DFT results

According to DFT (r2SCAN), cubic Zn₂Pt₃O₈ in P4₃32 has a shear modulus of 45 GPa and a Young's modulus of 123 GPa.

At the r2SCAN+rVV10 level, orthorhombic CsLaTe₂ in Cmcm shows a shear modulus of 14 GPa and a Young's modulus of 37 GPa.

According to DFT (r2SCAN), cubic Li₂MgGe in F4̄3m has a shear modulus of 38 GPa and a Young's modulus of 88 GPa.

According to r2SCAN+rVV10, monoclinic Cs₂Be₁₇FeHf₁₈Te₁₈ in C2 has a shear modulus of 22 GPa and a Young's modulus of 52 GPa.

At the DFT (r2SCAN) level, trigonal Mn₂HfO₆ in P3̄1m shows a shear modulus of 125 GPa and a Young's modulus of 321 GPa.

At the DFT (r2SCAN) level, Ba2LuScH2O4 in P3121 shows a shear modulus of 58 GPa and a Young's modulus of 144 GPa.

At the DFT (r2SCAN) level, tetragonal Hf₂Nb₄Ge₆Sb₅Te in P4mm shows a shear modulus of 79 GPa and a Young's modulus of 193 GPa.

At the DFT (r2SCAN) level, La8Ni3CoO16 in C2/m shows a shear modulus of 47 GPa and a Young's modulus of 126 GPa.

According to DFT (r2SCAN), monoclinic Gd₂₄Ga₈O₄₇ in Pm has a shear modulus of 61 GPa and a Young's modulus of 159 GPa.

At the r2SCAN+rVV10 level, tetragonal Nb₃W₂Si₃C in P4/mmm shows a shear modulus of 83 GPa and a Young's modulus of 221 GPa.

At the DFT (r2SCAN) level, SrZr3Sb4 in Fmmm shows a shear modulus of 37 GPa and a Young's modulus of 92 GPa.

At the DFT (r2SCAN) level, rhombohedral Ti₂Ag₂C in R3̄m shows a shear modulus of 67 GPa and a Young's modulus of 170 GPa.

According to DFT (r2SCAN), monoclinic AuTaO₄ in P2/c has a shear modulus of 61 GPa and a Young's modulus of 162 GPa.

At the r2SCAN+rVV10 level, rhombohedral Pt₂CuAg in R3̄m shows a shear modulus of 72 GPa and a Young's modulus of 194 GPa.

At the DFT (r2SCAN) level, orthorhombic Ba₂CdAs₂ in Ibam shows a shear modulus of 18 GPa and a Young's modulus of 46 GPa.

At the r2SCAN+rVV10 level, tetragonal NaAl₇Ge in P4/nmm shows a shear modulus of 33 GPa and a Young's modulus of 84 GPa.